Compound & System & Theory & Remark & Result \\
\hline
interstitial fluorine in low-density amorphous InGaZnO$_{4}$ (5.24 g/cm³) & site where it relaxes to a fluoride ion in the -1 charge state, F coordinated to Zn (1.96 Å) and In (2.17 Å), Fermi level at the CBM, relative to ½F$_{2}$ & HSE06 & a learned potential made the glass; not checked against measurements; one site in one model & ΔE$_{f}$ (charge -1) -3.31 eV \\
amorphous Al$_{2}$O$_{3}$ surface at a coverage of 7.2 OH per nm² & surface O atom (bonded to H and 2 Al, and to Ti of the adsorbate; donating an H bond to O; 1.4 Å below the adsorbate-free surface's top heavy atom) beside intact adsorbed TiF4, 0.90 nm⁻² coverage & r²SCAN+rVV10 & one small patch, and a learned potential made the glass; the surface is metastable, as it has a lower form; partly dissociated, with a bond stretched by over 18%; a bond of the surface opens & O–H bond length 0.99 Å; O-Al bond length (min) 1.84 Å; longest O-Al bond distance 1.91 Å; d(O–Ti_ads) 2.34 Å; H-to-acceptor separation in the H bond donated to oxygen 1.79 Å \\
initially bare Ge(100), with buckled dimers (p(2×2)), after adsorbing 3.1 O per nm² & 1.28 nm² cell & r²SCAN+rVV10 & a rebuilt layer, which a real surface needn't reach & number of severed backbonds in the slab cell 5 \\
gas-phase reaction Hf(OMe)3(OiPr) → Hf(OH)(OMe)3 + propene & - & r²SCAN-D4//PBE0-D3(BJ) & not checked against measurements & enthalpy of reaction at 298 K 71.5 kJ/mol \\
Σ = 11 (113) symmetrical [1-10] tilt boundary in f.c.c. gold & - & r2SCAN & - & closest Au-Au approach 2.74 Å \\
HfO$_{2}$:La (Pca2₁, 12.5% cation-site substitution, 3.12% of O sites vacant for charge balance) & 0 GPa, Hf$_{28}$La$_{4}$O$_{62}$ quasirandom supercell, single configuration & r2SCAN & not checked against measurements & isotropic aggregate bulk modulus, (K$_{V}$ + K$_{R}$)/2 185 GPa; isotropic aggregate shear modulus, (G$_{V}$ + G$_{R}$)/2 79 GPa \\
amorphous Ta$_{2}$N (a-Ta$_{2}$N) & formed by rapid cooling of the melt & r²SCAN on PBEsol geometries & a learned potential made the glass & rough fraction of the site-projected N(E$_{F}$) on Ta sites 94 %; rough fraction of the site-projected N(E$_{F}$) on N sites 6 % \\
Cl-covered Ru(0001) (4.0 Cl atoms per nm² on the terrace) & etch step *RuO + *Cl → RuOCl(g) (the Ru is an adatom, and takes Cl from the terrace), cell area 1.01 nm² & rev-vdW-DF2//r²SCAN+rVV10 & not checked against measurements; the product is barely a minimum & reaction energy excluding product desorption 0.40 eV \\
reaction [Zn(H$_{2}$O)$_{6}$]²⁺ + C$_{3}$H$_{4}$N$_{2}$ ⇌ [Zn(C$_{3}$H$_{4}$N$_{2}$)(H$_{2}$O)$_{5}$]²⁺ + H$_{2}$O in aqueous solution & ligand, in any protonation state: pyrazole & DLPNO-CCSD(T)/CBS//B3LYP-D4 plus ωB97M-V/SMD solvation with no outer waters & the same calculation in ωB97M-V/SMD missed its lab check; the method's mean absolute error on like measurements is 9.5 log units & log10 of the stability constant at 25 °C 1.8 \\
the gas-phase dissociative ionization e⁻ + CH2tBu → Me2C=CH2⁺ + CH3 + 2 e⁻ & parent molecule: neopentyl radical & CCSD(T)//ωB97X-D3(BJ) & not checked against measurements & E$_{th}$ (thermochemical, 0 K) 10.02 eV \\
an O vacancy with added SH near the interface of amorphous Al2O3 on amorphous InGaZnO4 & 0.6 Å into the amorphous Al2O3 from interface 1 & HSE06 & one site in one model; the passivant doesn't stay bonded at the defect; includes a wider rearrangement of the stack; an unsure charge correction; this method missed its lab check & (+4/+3) charge transition level above the a-InGaZnO$_{4}$ VBM 1.18 eV \\
amorphous carbon-doped silicon oxide (SiCOH) with a methyl/Si molar ratio of two thirds (represented by Si$_{27}$C$_{18}$O$_{45}$H$_{54}$) & one He atom & PBE0-D3(BJ) on r²SCAN+rVV10 geometries & not checked against measurements; the glass is a bond-switching model; in some cells the gas only turns or shifts at the saddle, or a lower path may be missing, or what the saddle joins is unconfirmed, or the barrier is only a lower bound for its path & permeation energy barrier ΔE$_{perm}$ (top of the easiest pathway through the glass, with the free gas as zero), median value for 5 cells 0.06 eV; median diffusion barrier over 5 cells (highest point on the lowest-barrier path through the glass, relative to the lowest-energy site) 0.11 eV \\
amorphous InGaZnO_x (In/Ga/Zn molar ratio 1/1/2) & O atom (bonded to 1 Ga and 2 Zn; to 1 In, 1 Ga and 2 Zn without the defect; 2.45 Å from the defect) at an O vacancy (charge +2; the missing O was bonded to 1 In, 1 Ga and 2 Zn; nearest metals Zn at 2.4 Å, Zn at 2.4 Å, Ga at 2.6 Å, Zn at 3.3 Å and Ga at 3.4 Å) & LAK on r²SCAN geometries & such values missed their lab check; a learned potential made the glass; includes a lasting rearrangement of the glass & nuclear quadrupole coupling constant C_Q of ¹⁷O 4.19 MHz \\
wurtzite CoO(0001) with 5.7 bridging OH per nm² (a model of native cobalt oxide) & reaction O-H* + MoO2Cl2 → O-MoO2Cl* + HCl, 1.40 nm² supercell, gas pressure 10 Pa & transition-state theory on r²SCAN+rVV10 & this method missed its lab check on sticking probabilities; a lower path may exist; a structure isn't fully relaxed; includes a rearrangement of the surface; other bonds change too & Arrhenius activation energy of the reaction from the adsorbed state at 250 °C 1.39 eV; lg(A/s⁻¹) for the forward reaction of the adsorbed reactant, T = 250 °C 12.1; log10 of the rate constant from the adsorbed state in s⁻¹ at 250 °C -1.3 \\
SiH3 adsorbed on bare Si(100), with buckled dimers (p(2×2)) & coverage 0.85 per nm², reacted: split into SiH (on Si) and 2 × H (on Si), 2 Si-H bonds opened & ωB97M-V//r²SCAN+rVV10 & the same calculation in r2SCAN+rVV10 missed its lab check; other products may be lower & reactive adsorption energy from the gas (negative if exothermic) -3.70 eV \\
gas-phase reaction BHI2 → BI2 + H & - & optB88-vdW//PBE0-D3(BJ) & not checked against measurements & enthalpy of reaction at 298 K 411.8 kJ/mol \\